At the rev-vdW-DF2//r2SCAN+rVV10 level, the reaction H* + H* → H2(g) (recombinative desorption) at facing atoms of two dimer rows (Si-H and Ge-H) on hydrogen-passivated silicon (001) surface with 2×1 periodicity (2.36 nm² cell) (remark: r2SCAN+rVV10 missed its lab check on barriers; the path was followed in a higher electronic state) shows an activation barrier of 2.03 eV and a reverse barrier (from the adsorbed products) of 0.13 eV.
At the HSE06 on r2SCAN geometries level, an O atom (bonded to 1 In, 1 Ga and 2 Zn; 2.74 Å from the defect) at an O vacancy holding one H (charge +1; as H on metal; the missing O was bonded to 2 Ga and 1 Zn; nearest metals Ga at 1.8 Å, Ga at 2.0 Å, Zn at 2.7 Å, Zn at 2.9 Å and Zn at 3.2 Å) in amorphous InGaZnO4 (cooled at 3 K/ps) (remark: such values missed their lab check; a learned potential made the glass; the sign means little, as η is near 1) shows a quadrupole coupling C_Q of ¹⁷O of 2.58 MHz.
According to r2SCAN ΔSCF on r2SCAN+rVV10 geometries, an F atom (in F5Mo; bonded to Mo; one of 2 alike) of the adsorbed product of the step MoF6 → MoF5* + F* on clean monoclinic HfO₂(1̄11) surface (coverage 0.76 per nm²) (remark: not checked against measurements; the product may have lower forms) has a core-level F 1s binding-energy shift (relative to F bonded to Mo in gaseous MoF6) of -3.27 eV, an initial-state part of the F 1s shift (relative to F bonded to Mo in gaseous MoF6) of -1.99 eV and a final-state (screening) part of the F 1s shift (relative to F bonded to Mo in gaseous MoF6) of -1.28 eV.
At the r2SCAN level, SiO₂ (space group P3₁21) (α-quartz structure, in tension along [0001], other stresses relaxed) shows a true tensile stress (at 1% tensile strain) of 1.03 GPa, a true tensile stress (at 2.5% tensile strain) of 2.56 GPa, a true tensile stress (at 5% tensile strain) of 5.00 GPa, a true tensile stress (at 7.5% tensile strain) of 7.31 GPa, a true tensile stress (at 10% tensile strain) of 9.76 GPa and a true tensile stress (at 12.5% tensile strain) of 13.0 GPa.
According to transition-state theory on optB88-vdW//r2SCAN+rVV10, the reaction Hf(OtBu)4 → Hf(OtBu)3* + OtBu* (Hf(OtBu)4 = tetrakis(tert-butoxo)hafnium) at a full inhibitor layer of acetylacetone (enol) (bound by Hacac → C5H7O2* + ½ H2; 2.7 per nm²) on clean W(110) (1.48 nm² cell, gas at 10 Pa) (remark: not checked against measurements; from a constrained structure, not a true saddle; the final products' energy is unknown; the inhibitors move aside, over an unknown barrier; with estimated vibrations) has a log10 of the net rate per site in s⁻¹, ignoring competing reactions (150 °C) of -48.8, a log10 of the net rate per site in s⁻¹, ignoring competing reactions (250 °C) of -40.8 and a log10 of the net rate per site in s⁻¹, ignoring competing reactions (350 °C) of -35.4.
At the rev-vdW-DF2//r2SCAN+rVV10 level, the reaction Ru(EtCp)2 → C14H17Ru* + H* (by C-H scission, on the surface's metal atoms; Ru(EtCp)2 = bis(ethylcyclopentadienyl)ruthenium) at a full inhibitor layer of butyltrihydroxysilane (bound by Si(nBu)(OH)3 → SiC4H11O3* + ½ H2; 5.6 per nm²) on bare TiN(100) (1.78 nm² cell) (remark: not checked against measurements; a surface atom is drawn up, over an unknown barrier; from a constrained structure, not a true saddle; its electronic state is in doubt) shows an activation barrier (from the adsorbed state) of 9.02 eV.
According to LAK on r2SCAN geometries, a Ga atom (bonded to 4 O at 1.82 to 1.85 Å) in amorphous In-Ga-Zn-O (In:Ga:Zn = 1:3:2) (defect-free, quenched sample 4) (remark: such values missed their lab check; a learned potential made the glass) has a quadrupole coupling C_Q of ⁷¹Ga of -11.7 MHz.
At the scalar-relativistic r2SCAN level, a homonuclear pair of neutral helium atoms in isolation (lowest electronic state found, the interaction energy over the bare nuclei's repulsion) (remark: this method missed its lab check on noble gases' repulsion below 80 eV) shows a screening function (1.2 Å apart) of 0.0379, a screening function (1.3 Å apart) of 0.0274, a screening function (1.4 Å apart) of 0.0197, a screening function (1.5 Å apart) of 0.0141, a screening function (1.6 Å apart) of 0.0100 and a screening function (1.8 Å apart) of 0.00504.
At the HSE06 (relaxed in HSE06) level, N on O's site in amorphous In-Ga oxide (In:Ga = 1:2) (at an O site originally bonded to Ga at 1.86 Å, Ga at 1.87 Å, Ga at 2.06 Å) (remark: a learned potential made the glass; not checked against measurements, and a related check on crystals missed; the RPA puts such levels lower in energy; one site in one model) shows a transition level below conduction band (+1/-1) of 1.13 eV.
At the r2SCAN+rVV10//rev-vdW-DF2 level, the reaction Mo(NH)(CO)* → MoN(CO)* + H* on Mo/N-terminated β-Mo2N(001) (remark: the same calculation in rev-vdW-DF2 missed its lab check) shows an activation barrier from the adsorbed reactant of 1.37 eV.
At the PBE0-D3(BJ) level, the gas-phase reaction GeCl3(NiPr2) → GeCl3 + NiPr2 (remark: not checked against measurements) shows a bond dissociation enthalpy at 298 K of 279.1 kJ/mol and a reaction entropy at 298 K and 1 bar of 200 J/(mol K).
According to r2SCAN, fluorine substituting for oxygen in amorphous indium gallium zinc oxide (In:Ga:Zn = 5:1:6) (at an O site originally bonded to Ga at 1.84 Å, In at 2.06 Å, In at 2.16 Å, Fermi level at the conduction band minimum, against ½F2 and ½O2) (remark: a learned potential made the glass; not checked against measurements; one site in one model; in a larger cell the conduction band may take its electrons; includes a lasting rearrangement of the glass) has a formation energy (charge -1) of 0.76 eV.
At the r2SCAN+rVV10 level, (3-aminopropyl)triethoxysilane adsorbed on Si(100)-(2×1), with one Cl on each dimer atom (coverage 0.42 per nm², intact) shows a deformation energy of the surface of 1.63 eV, a deformation energy of the adsorbate of 0.17 eV, an interaction energy of the deformed adsorbate and surface of -2.73 eV and a nonlocal dispersion term of the adsorption energy of -0.68 eV.
According to RPBE on rescaled rev-vdW-DF2 geometries, Ir_Ti in TiSi₂(111) (C54 phase, Si-terminated, site depth 1.8 Å) (axes a < b < c) (remark: the same calculation in rev-vdW-DF2 missed its lab check on pure metals; the clean surface is partly reconstructed) has a substitution energy (Ir taken from solid Ir, Ti returned to solid Ti) of 0.75 eV and a segregation energy (from the like site 4.7 Å deep, negative if this site is favored) of -0.14 eV.
According to r2SCAN+rVV10, amorphous Ta2O5 with 4.7 OH per nm² (remark: one small patch, and a learned potential made the glass; the surface is metastable, as it has a lower form; a thin slab's edges, which may be those of its other face) has a valence band maximum relative to the vacuum level of -6.63 eV and a conduction band minimum relative to the vacuum level of -2.87 eV.
At the HSE06 on r2SCAN geometries level, a Zn atom (bonded to 4 O; 3.98 Å from the defect) at an O vacancy (charge 0; the missing O was bonded to 2 Ga and 1 Zn; nearest metals Ga at 1.4 Å, Ga at 1.6 Å, Zn at 1.7 Å, Ga at 3.1 Å and Ga at 3.5 Å) in amorphous In-Ga-Zn-O (In:Ga:Zn = 1:1:4) (remark: such values missed their lab check; a learned potential made the glass) shows a quadrupole coupling C_Q of ⁶⁷Zn of 15.2 MHz.
According to PBEsol on r2SCAN+rVV10 geometries, a shorted capacitor of tetragonal (P4mm) PbTiO3 (001) between Pt(001) electrodes (17 cation planes thick, ending in PbO, fcc Pt strained to fit the film, abrupt single-domain model, with La in place of all the outermost cations at its top interface) (remark: not checked against measurements) has an energy difference between the polarities (polarized up minus down) of 0.72 J/m².
According to HSE06, substitutional beryllium on the carbon site (Be_C) in 4H-SiC (4H polytype, quasi-cubic (k) C site, charge +4, Be relaxed off the site, like an interstitial beside a vacancy) (remark: from a small supercell, whose images affect the defect strongly) has an on-site force constant of Be (softest direction) of 9.0 eV/Å², an on-site force constant of Be (intermediate direction) of 13.3 eV/Å² and an on-site force constant of Be (stiffest direction) of 13.5 eV/Å².
At the optB88-vdW//rev-vdW-DF2 level, the reaction Ru(Me-amd)2(CO)2* → Ru(Me-amd)2(CO)* + CO* on Ru(10-15) (Me-amd: N,N'-dimethylacetamidinate) (remark: the same calculation in rev-vdW-DF2 missed its lab check; DFT didn't follow the whole path) shows an activation barrier from the adsorbed reactant of 0.48 eV and an energy of the transition state relative to the gas-phase reactant of -5.06 eV.
At the PBEsol on HSE06 geometries level, N on Ge's site in diamond-cubic Ge (space group Fd-3m) (at the measured lattice, charge 0, spin 1/2, about C3v symmetry, nucleus: Ge with 4 Ge at 2.45 to 2.48 Å, 4.21 Å from the atom with the most spin, mean of 6 alike) (remark: probably depends on the cell's size; sensitive to the k-mesh) shows a net spin on the atom (in its Voronoi cell) of 0.014 electrons.
At the r2SCAN-D4//ωB97X-D3(BJ) level, the gas-phase dissociative electron attachment e⁻ + HCOCl → ClCO⁻ (as loosely held pieces) + H (remark: not checked against measurements) shows a thermochemical threshold energy at 0 K of 0.74 eV.
At the DD-PBE0 on HSE06 geometries level, the oxygen self-interstitial (Oᵢ) in α-Al₂O₃ (charge -1, spin 1/2, about C2 symmetry, nucleus: Al with 6 O at 1.86 to 2.03 Å, 2.48 Å from the atom with the most spin, mean of 2 alike) (remark: this charge is never the stable one; the isotropic part lacks core polarization) shows an isotropic ²⁷Al hyperfine coupling a of -7.49 MHz and an axial ²⁷Al hyperfine coupling b (A∥ = a + 2b) of 0.74 MHz.
According to rev-vdW-DF2, the reaction Ir(MeCp)(chd)* → Ir(cyclo[C(CH2)CHCHCHCH])(chd)* + H* on Ir(111) precovered with 7.4 O per nm² (1.61 nm² cell, chd: 1,3-cyclohexadiene) (remark: the barrier may be too high, as the path starts above the reactants' lowest state) has a C-H distance in the transition state (breaking bond) of 1.50 Å, a magnitude of the transition state's imaginary frequency (rigid slab) of 835 cm-1, a net Bader charge on the adsorbate in the transition state of 0.42 e and a zero-point correction to the forward barrier of -0.10 eV.
At the LAK level, LaPt₂Si₂ (space group P4/nmm) (r2SCAN structure) shows a product ρλ of resistivity and mean free path (constant mean free path, along a) of 9.90 ×10⁻¹⁶ Ω m², a product ρλ of resistivity and mean free path (constant mean free path, along c) of 37.9 ×10⁻¹⁶ Ω m² and a product ρλ of resistivity and mean free path (constant mean free path, from the conductivity's mean over directions) of 13.1 ×10⁻¹⁶ Ω m².
At the ωB97M-V/C-PCM//B3LYP-D4 level, the conversion of H₃PO₄ and In(OH)₂(SbH₂)(H₂O) to P(O)(OH)₂(OIn(OH)₂(H₂O)) and SbH₃ in aqueous medium (undissociated molecules at 1 mol/L in pure water, no explicit solvent) (remark: checked against only a few measurements) shows a Gibbs energy of reaction at 25 °C of 17.6 kJ/mol.
According to LAK, Tl (space group P6₃/mmc) (r2SCAN structure) has a mean Fermi velocity of 12.7 ×10⁵ m/s.
According to r2SCAN, one F atom captured by the Ni monovacancy in Ni₂Si (space group Pnma) (the lowest of the inequivalent Ni sites, F next to 1 Si, including the vacancy's formation, F taken from F2 gas, removed Ni referred to the pure element) (remark: not checked against measurements) has a solution energy (without zero-point energy) of 0.28 eV and a solution energy (with zero-point energy) of 0.30 eV.
At the r2SCAN-D4//ωB97X-D3(BJ) level, gaseous NF3 (name: nitrogen trifluoride) (remark: this method's mean absolute error is over its lab check's limit) shows a vertical ionization energy of 13.14 eV.
According to PBE0-D3(BJ)/SMD//B3LYP-D4, Ge-Si bond oxidation in an aqueous medium with HO₂⁻ as the oxidant (SiGe represented by a GeH₂(SiH₃)-SiH₃ cluster) (6 further explicit waters, etchant at 1 mol/L, multistep oxidation) (remark: this method missed its lab check) has a Gibbs energy of the reactant complex relative to the separated reactants (25 °C) of 19.0 kJ/mol, a Gibbs energy of the first transition state relative to the separated reactants (Si-O forms, 25 °C) of 38.5 kJ/mol, a Gibbs energy of the intermediate relative to the separated reactants (with the bond whole, 25 °C) of 22.4 kJ/mol, a Gibbs energy of the second transition state relative to the separated reactants (Ge-O forms, Ge-Si breaks, O-O breaks and H transfer, 25 °C) of 46.1 kJ/mol and a Gibbs energy of the product complex relative to the separated reactants (25 °C) of -396.8 kJ/mol.
According to PBEsol, HfO₂ (polar orthorhombic Pca2₁) doped with Sr on 3.12% of the cation sublattice and charge-balanced by vacancies on 1.56% of O sites (stress-free, one quasi-random Hf31SrO63 cell, uniform polarization reversal through the tetragonal structure) (remark: not checked against measurements) has a switching barrier of 69.3 meV per formula unit, an energy of the reversed state relative to the start, with the dopants left in place of 26.0 meV per formula unit and a spontaneous polarization (half the charge switched along c) of 49.5 μC/cm².
According to r2SCAN+rVV10, zinc blende AlN co-doped with 25% Mg and 25% Ti on the cation sites (stress-free, one quasi-random Al24Mg12Ti12N48 cell) (remark: the same calculation in HSE06 missed its lab check) has a calculated band gap (counting any defect levels) of 1.43 eV.
According to ωB97M-V without VV10//ωB97X-D3(BJ), gaseous Ru(NH2) (name: amidoruthenium) has a dipole moment of 1.60 D.